DFT results

PBEsol (partly with r2SCAN force constants) + T-matrix run on GaInO4Zn (#160), Zr replacing In, ordered cell, defect charge +1 (remark: not checked against measurements; the defect's scattering is probably a little low; a weak resonance can come from the cell's size; the change in the bonds probably reaches beyond the atoms calculated; the real, disordered material conducts heat much less well) finished: resonance frequency for phonon scattering = 2.5 THz